First-principles data

Crystal, Case, Theory, Remark, E_seg relative to the most stable site in bulk Ru (negative if bound) [eV]
interstitially dissolved O at the 53° asymmetric (12 -10 -2 3)/(-4 -6 10 13) grain boundary of hcp Ru, "site ranked 65 of 161 from the most stable by a learned potential, 0.77 solute atoms per nm²", r²SCAN, not checked against measurements, -1.17